According to PBEsol, Y3Sc3RhPbSi [P-6] has an enthalpy of mixing ΔH_mix from the P-62m end members Y3Sc3RhSi2 and Y3Sc3RhPb2 of 4.091 meV per atom.

At the optB88-vdW level, a nickel dopant on a platinum site in PtZn7 [Fm-3m] (1 in every 4 substituted) (remark: doubtful: it includes the strain energy of another functional's geometry) shows an energy of substitution of 0.72 eV.

According to PBEsol, a neutral Ge vacancy (site 1 of 7) in Sn3Si5CGe7 [Cm] (48-atom cell) has a DOS within ~0.4 eV of EF of 0.165 states/eV per atom.

At the HSE06 level, Mo2As3 [P2_1/m] shows a theoretical VBM–CBM gap of 0.00 eV.

According to MACE-MPA-0 (machine-learned potential), the ScPtPdIn(110) surface [F-43m] (4.6 Å slab) has an E_surf of 0.99 J m⁻².

At the PET-OMat-S (machine-learned potential) level, the (10-11) surface of AlB2-type CrB2 [P6/mmm] (9.6 Å film) shows an E_surf of 1.39 J m⁻².

According to WC, a bismuth dopant on a tin site in Ba3MnSn2O9 [P-3m1] (1 in every 4 substituted) has a total magnetic moment per cell of 6.92 μ_B and a largest on-site spin moment of 2.852 μ_B.

According to optB88-vdW, a bismuth dopant on a tin site (site 1 of 3) in LaPtSn2 [P2_1/m] (1 in every 16 substituted) has a DOS within ~0.4 eV of EF of 0.381 states/eV per atom.

According to HSE06, CoNi3Pt4 [P1] has a theoretical VBM–CBM gap of 0.00 eV.

According to LDA, neutral palladium on the zirconium site in ZrPd3 [I4/mmm] (32-atom host supercell) has a DOS within ~0.4 eV of EF of 0.526 states/eV per atom.

According to PET-OMat-S (machine-learned potential), a bromine dopant on a selenium site (6-fold site) in Nb3Se4 [P6_3/m] (1 in every 24 substituted) has an energy of substitution of 1.12 eV.

At the r2SCAN+D3(BJ) level, a phosphorus dopant on an oxygen site (site 1 of 4) in Ba4Ru3O10 [Cmce] (1 in every 20 substituted) shows a DOS within ~0.4 eV of EF of 0.363 states/eV per atom, a DOS spin polarization near EF of -39.27 %, a total magnetic moment per cell of 4.993 μ_B and a largest on-site spin moment of 0.828 μ_B.

At the r2SCAN level, the (10-10) facet of CuS2 (copper disulphide) [R-3m] (8.4 Å slab) (remark: doubtful: the cells may differ in a second way, such as a distortion that only some of them made, so their differences needn't come from the stated change) shows a DOS within ~0.2 eV of EF of 0.344 states/eV per atom.

At the LDA level, a neutral phosphorus vacancy defect (site 5 of 6) in Al7P6As [R3m] (56-atom host supercell) (remark: doubtful: the moment doesn't fit the electron count, so bands are partly filled on this k-mesh) shows a theoretical largest Eg near the Fermi energy of 0.335 eV and a theoretical E_LUMO − E_HOMO of 0.000 eV.

At the r2SCAN level, Nb7Mo [P4/mmm] shows a lattice parameter along the a axis of 3.273 Å and a unit cell dimension c of 13.19 Å.

At the PBEsol level, the Hf2TiNi2(001) surface [Immm] (12.6 Å slab) shows an E_surf of 2.35 J m⁻².

At the r2SCAN level, a hafnium dopant on a zinc site in LiNbO3-type zinc metatitanate (1 in every 8 substituted) shows a lattice parameter along the a axis of 5.124 Å, a unit cell dimension c of 13.79 Å, a mean dopant-site bond length (CN = 6) of 2.082 Å and an atomic volume change ΔΩ/Ω0 of 1.498 %.

At the r2SCAN level, Pd8BiP3 [Cm] shows a D_calc of 9.918 g cm⁻³, a mean nearest-neighbour distance of 2.396 Å, a lattice parameter along the a axis of 16.47 Å, a lattice parameter b of 3.752 Å, a unit cell dimension c of 6.264 Å and an angle β between the conventional lattice vectors a and c of 94.13 deg.

According to PBEsol, the pyrite-type platinic oxide(110) surface (10.4 Å slab) (remark: doubtful: the gap is so narrow that the bands may be crossed or inverted) has a theoretical Eg^dir of 0.045 eV.

According to r2SCAN+D3(BJ), Rb2PdHg2Cl8 [C2/m] has a theoretical largest Eg near the Fermi energy of 1.980 eV and a theoretical E_LUMO − E_HOMO of 1.980 eV.

According to r2SCAN+rVV10, a neutral cadmium interstitial in Pb2CdSe3 [P-3m1] (24-atom simulation cell, with respect to the elemental phases) (remark: doubtful: it includes the strain energy of another functional's geometry) has an energy of formation of 2.20 eV.

According to r2SCAN+rVV10+SOC, a gold dopant on a copper site in MgScCu2Ga2 [P-3m1] (1 in every 12 substituted) has a DOS within ~0.4 eV of EF of 0.395 states/eV per atom.

According to PBEsol, Cd3Zn2S2Se3 [R3m] has a harmonic mean of the directional hole effective masses of 0.239 mₑ.

According to PBEsol+DMFT, a slab cut parallel to the (111) plane of NbW (about 7 Å thick, with tantalum in place of the outermost niobium) has a largest long-lived d-shell local moment in the paramagnetic state of 0.079 μ_B, an instantaneous d-shell moment (maximum over sites) of 1.696 μ_B and a m*/m_band of 1.016.

According to PBEsol, neutral niobium on the platinum site in Nb6WPt [I4/mmm] (32-atom host supercell) has a DOS within ~0.4 eV of EF of 0.812 states/eV per atom.

At the LDA level, the (11-20) surface of HgZn2S2Se [R3m] (9.8 Å film) shows an E_vac − E_CBM of 4.64 eV.

According to HSE06, the (11-20) surface of EuAl2Ge2 [P-3m1] (8.4 Å film) (remark: doubtful: it includes the strain energy of another functional's geometry) has an E_surf of 0.84 J m⁻².

According to PBEsol, a carbon dopant on a nitrogen site (site 1 of 8) in ScInAl2N4 [P3m1] (1 in every 32 substituted) has an energy of substitution of 3.62 eV.

According to r2SCAN+D3(BJ)-ATM, MgCd3Sn2O8 [Pm] has a CBM effective mass of 0.22 mₑ.

At the HISS level, the (100) surface of SrRhGe3 [I4mm] (6.6 Å film) (remark: doubtful: it includes the strain energy of another functional's geometry) shows an E_surf of 0.92 J m⁻².

At the r2SCAN level, a tin dopant on a silicon site (next to 5 Si, 1 Ta and 4 W) in TaW2Mo2Si10 [I4/mmm] (5% Sn-doped) shows a DOS within ~0.4 eV of EF of 0.169 states/eV per atom.

At the PBEsol level, a 2D slab of Ga2S3 (digallium trisulfide) shows an E_vac − E_CBM of 4.67 eV.